Simulation summary

crystal	system	theory	remark	result
the reaction cyclo[CCHCHCHCH]* → CHCHCHCHC* on W(110)	-	r²SCAN+rVV10//rev-vdW-DF2	not checked against measurements	reaction energy (each species adsorbed separately) -1.13 eV
a-InGaZnO₄ obtained at a quenching rate of 270 K ps⁻¹	O atom (bonded to 2 Ga and 1 Zn at 1.86 to 1.94 Å), pristine, quenched model 2	DFT (r2SCAN)	such values missed their lab check; a learned potential made the glass	quadrupole coupling C_Q of ¹⁷O 5.36 MHz; field-gradient asymmetry η 0.32
amorphous SiO2 with 4.1 OH per nm²	tricarbonyl(trimethylenemethane)ruthenium adsorbed on a full inhibitor layer of butanoic acid (bound by nPrCOOH + OH* → C4H7O2* + H2O; 3.4 per nm²), less one molecule per cell,, 1.45 nm² cell, gas at 10 Pa	transition-state theory on r²SCAN+rVV10	not checked against measurements; one patch of a glass that a learned potential made; the slab has a lower form; with estimated vibrations	log10 of the equilibrium fractional coverage by the intact molecule, ignoring reactions (250 °C) -8.5
clean TiN(100) surface	methanethiol adsorbed, lateral cell area: 1.16 nm²	transition-state theory on rev-vdW-DF2//r²SCAN+rVV10	not checked against measurements	Arrhenius activation energy of molecular desorption (250 °C) 0.61 eV; log10 of the rate constant of molecular desorption in s⁻¹ (150 °C) 8.8; log10 of the rate constant of molecular desorption in s⁻¹ (250 °C) 10.2; log10 of the rate constant of molecular desorption in s⁻¹ (350 °C) 11.1; log10 of the rate constant of molecular desorption in s⁻¹ (450 °C) 11.8